Calculated properties

Q: What does BEEF-vdW give for GdNbO4 (space group I41/amd, tetragonal)?
A: The maximum spin magnetic moment on a single atom is 6.761 Bohr magnetons.

Task: estimate the LDA result for TaIrGe (space group Pnma, orthorhombic).
Answer: electronic DOS in a window of about ±0.4 eV centered on the Fermi energy 0.383 states/eV per atom

Task: estimate the r²SCAN+D3(BJ) result for HfVSnS6 (space group Cm).
Answer: magnetization M 0.11 μ_B/atom

Task: estimate the HISS result for a free-standing 2D crystal of 4H-AgI (space group P63mc, hexagonal) (1 layer).
Answer: calculated electronic band gap 3.55 eV
As measured, bulk AgI (cubic) has a band gap of 2.8 eV.

Task: estimate the AM05 result for a Co-on-Al substitution (CoAl) (4-fold site) in brownmillerite Ca2Al2O5 (1 in 8).
Answer: M_tot per cell 4 Bohr magnetons and maximum spin magnetic moment on a single atom 2.785 Bohr magnetons

Task: estimate the r²SCAN result for neutral antisite Al on the Sb sublattice (AlSb) (site 2 of 3) in Ga6AlAs4Sb3 (space group Cm, monoclinic) (42-atom cell, from the pure elements) (remark: doubtful: it includes the strain energy of another functional's geometry).
Answer: E_f 1.44 eV

Q: What does r²SCAN give for Pb substituting for In in In3Te4 (space group P-43m) (1 in 12)?
A: The ΔE_sub is -0.21 eV.

Q: What does GGA-PBEsol give for SrSn3 (space group R-3m, rhombohedral)?
A: The electronic DOS in a window of about ±0.4 eV centered on the Fermi energy is 0.472 states/eV per atom.